DFT results

When C3 Hf8 N4 (C2/m, No. 12) is calculated with r²SCAN, the stiffness coefficient c$_{46}$ is 0.7 GPa.
We ran r²SCAN on Al2 Ga4 Mg3 (C2/m, No. 12) and found that its stiffness coefficient c$_{11}$ is 86.1 GPa, its stiffness coefficient c$_{12}$ is 32.4 GPa, its stiffness coefficient c$_{13}$ is 46.8 GPa, its stiffness coefficient c$_{22}$ is 107 GPa, its stiffness coefficient c$_{23}$ is 41.0 GPa and its stiffness coefficient c$_{33}$ is 111 GPa.
We ran r²SCAN on Al1 Zn11 Zr1 (C2/m, No. 12) and found that its stiffness coefficient c$_{44}$ is 85.0 GPa, its stiffness coefficient c$_{55}$ is 71.8 GPa, its stiffness coefficient c$_{66}$ is 69.3 GPa, its stiffness coefficient c$_{15}$ is 0.8 GPa, its stiffness coefficient c$_{25}$ is -1.6 GPa and its stiffness coefficient c$_{35}$ is -0.9 GPa.
We ran r2SCAN+U on Cr5 O10 P2 (P$\bar{1}$, No. 2) and found that its stiffness coefficient c$_{45}$ is 8.5 GPa, its stiffness coefficient c$_{46}$ is 3.5 GPa and its stiffness coefficient c$_{56}$ is -0.6 GPa.